Simulation summary

| crystal | symmetry | case | expt. | method | remark | result |
|---|---|---|---|---|---|---|
| CV2 | No. 164 | (11-20) facet, d_slab = 7.2 Å | bulk VC0.5 (alloy, orthorhombic, Pbcn): band gap 0 eV (a metal, no gap) | LDA | - | calculated band gap 0.00 eV |
| GeSi2C2Sn | No. 156 | B dopant on a C site (next to 3 Si and 1 Sn), 1 of 8 replaced | - | r2SCAN+D3(BJ) | - | density of states within about 0.4 eV of the Fermi level 0.072 states/eV per atom |
| Ta2RuCo | No. 123 | - | - | PBE+rVV10L | not the ground state | density of states within about 0.2 eV of the Fermi level 0.990 states/eV per atom; spin polarisation near the Fermi level -10.43 %; largest spin moment on one atom 1.195 μB |
| CrN | I4/mmm | neutral Cr vacancy, 32-atom cell | - | PBEsol | - | mean outward shift of the defect site's first shell of neighbours 0.052 Å; largest shift of a host atom 0.105 Å |
| W2Mo2S7Te | No. 1 | As dopant on a S site (site 7 of 7), 1 of 14 replaced | - | PET-OMAD-S (machine-learned potential) | doubtful: it includes the strain energy of another functional's geometry | substitution energy 1.39 eV |
| ZrNbC2 | No. 166 | - | - | r2SCAN | - | volume 12.1 Å³/atom |
| SiSn | No. 38 | (0 1 0) facet, H-terminated 16.9 Å slab | - | PBEsol | - | ionization energy 4.43 eV |
| HfTaSi | No. 62 | - | - | optB88-vdW | - | density of states within about 0.4 eV of the Fermi level 0.503 states/eV per atom |